Simulation summary

Task: estimate the r²SCAN+rVV10 result for the etch step (*O)3Si(NH2) + H2O(g) → (*O)2Si(NH2)(OH) + *OH (H2O breaking the Si-O back bond) on α-cristobalite SiO2(101) with 4.9 single silanols per nm² (1.63 nm² cell) (remark: charges from the smooth valence density).
Answer: Bader effective charge of the reacting Si atom at the reaction's saddle point 3.20 e and Bader effective charge of the reacting H atom at the reaction's saddle point 0.70 e

Task: estimate the r²SCAN+rVV10 result for the reaction HfCl3* → HfCl2* + Cl* (further dissociation; following HfCl4 → HfCl3* + Cl*; the grafted Hf is bonded to three N of the surface) on β-Si3N4(0001) without adsorbates (surface supercell of 1.50 nm²).
Answer: Bader partial charge of the reacting silicon atom at the transition state 3.15 e, Bader partial charge of the reacting nitrogen atom at the transition state -2.39 e, Bader partial charge of the reacting hafnium atom at the transition state 2.42 e and Bader partial charge of the reacting chlorine atom at the transition state -0.77 e